r2SCAN, for the best-conducting or the mean polarisation gives RhCa$_3$C$_4$ (C2/m) (remark: above a zero of ε1 at 0.99 eV that is too damped to count) an energy of the lowest plasmon for the best-conducting or the mean polarisation of 11.29 eV. r2SCAN+rVV10 predicts that Ag$_3$Pd$_2$Li (P4/mmm) has a volume of 15.5 Å³ per atom. r2SCAN with the coupling to phonons predicts that Co$_2$WB$_4$ (Immm) has a Sommerfeld coefficient γ in r2SCAN of 4.12 mJ/(mol K²). r2SCAN meta-GGA gives AuPd$_4$ (Immm) (remark: the magnetic order is undecided) a net magnetic moment of 0.26 μB per atom. phonons alone in r2SCAN, at 300 K predicts that Zn$_2$MoHf$_3$ (P$\bar{3}$m1) has a mean free path of electrons at 300 K in r2SCAN of 3.3 nm. Boltzmann equation in the hybrid HSE06 gives ScBiCa$_2$O$_6$ (P2$_1$/c) a share of the lattice thermal conductivity that is tunnelling between modes at 300 K by the Boltzmann equation in HSE06 of 12.97 %, a ratio of the best direction's lattice thermal conductivity to the worst's at 300 K by the Boltzmann equation in HSE06 of 1.15, a lattice thermal conductivity in its worst direction at 300 K by the Boltzmann equation in HSE06 of 3.86 W/(m K), a mean width of the phonons, as a share of their frequency, in HSE06 at 300 K of 2.6 % and a mean lattice thermal conductivity at 300 K by the Boltzmann equation in HSE06 of 4.08 W/(m K). r2SCAN+rVV10 predicts that matlockite lead chloride fluoride has a net magnetic moment of 0.00 μB per atom. r2SCAN meta-GGA predicts that the Pd$_5$Nb$_4$ (301) surface (I4/mmm) has a surface energy of 1.91 J/m². r2SCAN meta-GGA predicts that the AlFe$_4$Y (111) surface (F$\bar{4}$3m) has a surface energy of 1.76 J/m². r2SCAN+rVV10 predicts that PdCuSbS$_3$ (P2$_1$2$_1$2$_1$) has a lattice thermal conductivity along a at 300 K by the Boltzmann equation in r2SCAN of 2.60 W/(m K), a lattice thermal conductivity along b at 300 K by the Boltzmann equation in r2SCAN of 4.12 W/(m K), a lattice thermal conductivity along c at 300 K by the Boltzmann equation in r2SCAN of 2.59 W/(m K), a free path beyond which half of the heat is carried at 300 K by the Boltzmann equation in r2SCAN of 60.0 nm, a mean lattice thermal conductivity with one isotope of each element at 300 K by the Boltzmann equation in r2SCAN of 3.14 W/(m K) and a share of the heat-carrying phonons' scattering that is by four-phonon collisions at 300 K by the Boltzmann equation in r2SCAN of 9.3 %. r2SCAN meta-GGA predicts that Sc4SbS2 (Cmcm) has a mean ε2 of the transitions between bands from 800 to 2500 nm of 32.8, a mean absorption of a small sphere in water from 700 to 1350 nm of 8.0 μm² per μm³ and a mean absorption of a small sphere in water from 400 to 700 nm of 23.3 μm² per μm³. Boltzmann equation in the hybrid HSE06, with Pb's mass set to 40 gives tetragonal VPbO$_3$ (temperature: 300, grain: 50, mass of: Pb, mass: 40.0) (remark: without scattering by spins) a mean lattice thermal conductivity at 300 K by the Boltzmann equation in HSE06, with one element's mass changed of 13.32 W/(m K), a lattice thermal conductivity in its best direction at 300 K by the Boltzmann equation in HSE06, with one element's mass changed of 16.59 W/(m K), a lattice thermal conductivity in its worst direction at 300 K by the Boltzmann equation in HSE06, with one element's mass changed of 6.79 W/(m K), a ratio of the best direction's lattice thermal conductivity to the worst's at 300 K by the Boltzmann equation in HSE06, with one element's mass changed of 2.44, a mean lattice thermal conductivity with one isotope of each element at 300 K by the Boltzmann equation in HSE06, with one element's mass changed of 13.34 W/(m K) and a lattice thermal conductivity along a at 300 K by the Boltzmann equation in HSE06, with one element's mass changed of 16.59 W/(m K). HSE06 hybrid DFT gives orthorhombic lutetium tungstate a computed band gap of 6.23 eV. r2SCAN meta-GGA gives Ga$_4$SiO$_8$ (C2/m) a lattice thermal conductivity in its best direction at 300 K by the Boltzmann equation in r2SCAN of 16.26 W/(m K). r2SCAN meta-GGA gives Mn$_2$YB$_6$ (Immm) a formation energy of -0.57 eV per atom. r2SCAN meta-GGA predicts that AlScMgO$_4$ (P2/m) has a volume of 10.7 Å³ per atom. r2SCAN+rVV10 predicts that gamma-copper monoiodide (F$\bar{4}$3m) has a bulk modulus of 47 GPa. In the lab, it shows a bulk modulus of 35.5 GPa. r2SCAN meta-GGA predicts that the Bi$_4$AlIn$_3$ (100) surface (P$\bar{4}$3m) has a surface energy of 0.42 J/m². r2SCAN+rVV10 gives D022 NbAl3 (I4/mmm) a density of 4.60 g/cm³, an energy above competing phases of -79 meV/atom, a cohesive energy of 4.98 eV/atom and a states at Fermi level of 0.13 per eV per atom. In experiments on NbAl3 (DO22, I4/mmm), the density is 4.5 g/cm³ (approximate). r2SCAN0 predicts that K$_3$ScB$_2$O$_6$ (P$\bar{3}$m1) has a computed least direct gap of 5.50 eV, a density of 2.82 g/cm³ and an energy above competing phases of -19 meV/atom. r2SCAN, from the optical spectrum gives η2-AlCu a plasma energy of the free electrons of 6.81 eV. DFT (PBEsol) predicts that the Ti$_2$Si (201) surface (I4/mcm) has a work function of 3.76 eV. HSE06 hybrid DFT predicts that Hg4CdSe5 (I-4m2) has a computed least direct gap of 0.12 eV. r2SCAN, for the best-conducting or the mean polarisation gives NbTeSe (P3m1) (remark: above a zero of ε1 at 0.37 eV that is too damped to count) an energy of the lowest plasmon for the best-conducting or the mean polarisation of 19.74 eV. r2SCAN+rVV10 gives CdC$_6$O$_2$N$_{10}$H$_8$ (P2$_1$/c) a net magnetic moment of 0.00 μB per atom. r2SCAN+rVV10 predicts that Ag$_2$AsSe$_3$ (P2$_1$/c) has a computed least direct gap of 0.54 eV and a computed band gap with spin-orbit coupling of 0.44 eV. DD-r2SCANH with spin-orbit coupling predicts that RbNaO (P4/nmm) has a computed band gap of 5.21 eV. r2SCAN meta-GGA gives Tb2PtAl4Ge2 (I4/mmm) a resistivity at 300 K of 31.4 μΩ cm. r2SCAN with the gap of HSE06, with independent particles gives Ta$_2$InBiO$_8$ (P$\bar{1}$) a highest principal refractive index at 450 nm of 2.39. r2SCAN+rVV10 predicts that GaSb (gallium(III) antimonide) has a volume of 28.5 Å³ per atom. r2SCAN+rVV10 gives TmBi2O4Cl (P4/mmm) a bulk modulus of 86 GPa. r2SCAN meta-GGA gives GeSe$_2$ (germanium(IV) selenide) (I$\bar{4}$2d) a net magnetic moment of 0.00 μB per atom.